Calculated properties

With TASK, we obtain for SrBiFeNbO6 (space group R3) a highest spin magnetic moment among all atomic sites of 3.744 μ_B.
Calculations on Mn2Co4AlGe (space group P4/mmm) (-1.5% uniaxial strain along [001]) with DFT (LDA) yield a near-Fermi-level density of states (DOS, window half-width ≈ 0.2 eV) of 0.419 states/eV per atom, a spin polarisation in the vicinity of the Fermi level of 93.35 % and a highest spin magnetic moment among all atomic sites of 2.720 μ_B.
With DFT-PBEsol, we obtain for the scandium manganese phosphide ScMn2P2 (space group I4/mmm) a near-Fermi-level density of states (DOS, window half-width ≈ 0.2 eV) of 0.806 states/eV per atom, a spin polarisation in the vicinity of the Fermi level of -28.19 % and a highest spin magnetic moment among all atomic sites of 0.631 μ_B.
Calculations on C8H9N3O2Se2 (space group P-1) with rVV10 yield a theoretical minimum vertical band gap of 2.242 eV.
Calculations on the Ni-Hg-Au compound Ni10HgAu (space group C2/m) ([010], [100] shear strain component = +6.75%) with DFT-r2SCAN (remark: doubtful) yield a strain energy of 19.41 meV per atom and a shearing stress of 7.714 GPa.
Calculations on TlAu2PO4 (space group I-42m) with DFT-HSE06 (remark: doubtful: it includes the strain energy of another functional's geometry) yield an enthalpy of formation of -0.98 eV/atom.
Calculations on Fe3Co3Ni4 (space group P3m1) with DFT-PBEsol yield a near-Fermi-level density of states (DOS, window half-width ≈ 0.2 eV) of 1.162 states/eV per atom, a spin polarisation in the vicinity of the Fermi level of -46.56 % and a highest spin magnetic moment among all atomic sites of 2.322 μ_B.
With WC, we obtain for C15 ZrMo2 (space group Fd-3m) a near-Fermi-level density of states (DOS, window half-width ≈ 0.2 eV) of 0.561 states/eV per atom.
Calculations on Ga6P2BiSb3 (space group P3m1) with WC yield a theoretical E_gap of 0.00 eV.
With DFT-r2SCAN, we obtain for In5BAs6 (space group Pm) an a-axis lattice constant of 7.246 Å, a lattice constant b of 4.170 Å, a c lattice constant of 10.23 Å, a density ρ of 5.557 g/cm3, an average distance from each atom to its closest neighbor of 2.453 Å and a β (conventional cell) of 90.56 °.
Calculations on SrInAgSSe2 (space group Cmcm) with GW (G0W0 from HSE06) yield a theoretical minimum vertical band gap of 1.411 eV.
With PBEsol+DMFT, we obtain for Hf2MoSe3Te3 (space group P3m1) a theoretical E_gap of 0.00 eV.
With DFT-r2SCAN, we obtain for the silver gallium selenide AgGaSe2 (space group Pmn21) a near-Fermi-level density of states (DOS, window half-width ≈ 0.4 eV) of 0.056 states/eV per atom and an energy relative to the I-42d ordering of 88.75 meV per atom.
With PET-OMat-S (machine-learned potential), we obtain for the copper magnesium germanide Cu6MgGe (space group P4/mmm) (remark: without LO-TO splitting) an ω_max(Γ) of 293 cm^-1.
Calculations on the indium aluminum antimonide In2AlSb3 (space group I4/mmm) (uniaxial [110] strain of +1.5%) with DFT-r2SCAN yield a near-Fermi-level density of states (DOS, window half-width ≈ 0.2 eV) of 0.569 states/eV per atom, a strain energy of 1.554 meV per atom and a stress along the uniaxial loading direction (positive for tension) of 1.309 GPa.
With rev-vdW-DF2, we obtain for the titanium vanadium carbide Ti2V2C3 (space group R3m) ((0001)-plane biaxial strain: +2%, cell clamped out of plane) a near-Fermi-level density of states (DOS, window half-width ≈ 0.2 eV) of 0.546 states/eV per atom.
Calculations on Cs4RbLiO2Se (space group P4/mmm) with SevenNet-l3i5 (machine-learned potential) yield a bulk modulus K of 19 GPa.
With MACE-MPA-0 (machine-learned potential), we obtain for the Fe-Mn-In-Ga compound Fe4Mn8In3Ga (space group Pm-3m) a bulk modulus K of 111 GPa.
Calculations on the dysprosium indium selenide DyInSe2 (space group R-3m) with MACE-MPA-0 (machine-learned potential) yield an arithmetic mean of the Voigt and Reuss shear moduli of 21.50 GPa, an E_VRH of 52.72 GPa, an elastic constant C11 of 64.99 GPa, an elastic constant C12 of 13.02 GPa, an elastic constant C13 of 17.40 GPa and an elastic constant C33 of 62.81 GPa.
Calculations on Fe6Al2N (space group P4/mmm) with DFT-HSE06 yield a total magnetic moment per atom of 1.33 μB per atom.
Calculations on the Nb-W-Ag-Al compound NbW2AgAl5 (space group C2) (-0.5% (100) biaxial strain) with DFT-r2SCAN yield an a-axis lattice constant of 4.493 Å, a lattice constant b of 9.807 Å, a c lattice constant of 6.832 Å, a density ρ of 8.182 g/cm3, an average distance from each atom to its closest neighbor of 2.621 Å and a minimum first-shell distance around Ag of 2.479 Å.
Calculations on In2Ga2AsSb3 (space group R-3m) (uniaxial [0001] strain of -2.25%) with DFT-PBEsol yield a strain energy of 1.031 meV per atom and a stress along the uniaxial loading direction (positive for tension) of -0.535 GPa.
Calculations on CdHgS2 (space group R3m) (+0.75% biaxial strain in the (10-10) plane) with Stillinger-Weber (force field) yield a strain energy of 1.054 meV per atom and an average in-plane stress (tensile positive) of 0.865 GPa.
Calculations on Sc2SeTe2 (space group R3m) (+1.2% (0001) biaxial strain) with rev-vdW-DF2 yield an electron effective mass m* of 0.53 mₑ.
With MACE-MPA-0 (machine-learned potential), we obtain for MnNi4 (space group I4/m) an enthalpy of formation of -0.06 eV/atom.
With DFT-PBEsol, we obtain for the rubidium potassium cadmium telluride RbKCdTe (space group F-43m) an elastic constant C44 of 12.50 GPa, a Poisson's ratio (Hill) of 0.258, a polycrystalline longitudinal elastic wave velocity v_l of 2.594 km/s, a transverse sound velocity v_t of the polycrystalline aggregate of 1.482 km/s and a θ_D from elastic constants of 147.7 K.
Calculations on the Mn-Fe-Co-Pd compound MnFeCoPd (space group I-4m2) with PBEsol+SOC (remark: not the ground state) yield a total magnetic moment per atom of 1.20 μB per atom.
With DFT-r2SCAN, we obtain for Mn2Zr2CSi2 (space group I4/mmm) a total magnetic moment per atom of 0.88 μB per atom.
With PET-MAD-S 1.6 (machine-learned potential), we obtain for the niobium indium gallium carbide Nb4InGaC2 (space group P-6m2) ((0001)-plane biaxial strain: -2.4%, cell clamped out of plane) a strain energy of 19.45 meV per atom and an average in-plane stress (tensile positive) of -9.061 GPa.
With DFT-PBEsol, we obtain for Cu2InAlS2Se2 (space group P1) (at 1.5 GPa) a harmonic average of the effective mass of holes over crystal directions of 0.390 mₑ.
With DFT-PBEsol, we obtain for InAl4P2As3 (space group Imm2) (lattice fixed to that of InGa4P2As3) an electron effective mass m* of 0.33 mₑ.
With HSE06+D3(BJ), we obtain for C2H3AgClN (space group P21/m) an absorption edge at α = 10 μm⁻¹ of 4.895 eV, a reflectivity R(λ = 589 nm) of 8.480 %, a n(589 nm) of 1.822, an extinction coefficient at 589 nm of 0.000, a n(193 nm) of 1.859 and an extinction coefficient at 193 nm of 0.474.